Computed values

Calculations on the reaction Ge-Se + HCl → Ge-Cl + H-Se of one molecule with one Ge-Se bond in amorphous GeSe (at one 2.4 Å bond picked as typical, with the attacked Ge bonded to 2 Se and 2 Ge, and the leaving Se to 2 Ge at an angle of 96° to the bond, with the molecule beside it, before it reacts) with r²SCAN+rVV10 (remark: a learned potential made the glass) yield a distance from the attacked Ge to the leaving Se of 2.39 Å, a distance from the attacked Ge to the molecule's Cl of 4.60 Å, a distance from the molecule's Cl to the transferred H of 1.39 Å and a distance from the leaving Se to the transferred H of 3.44 Å.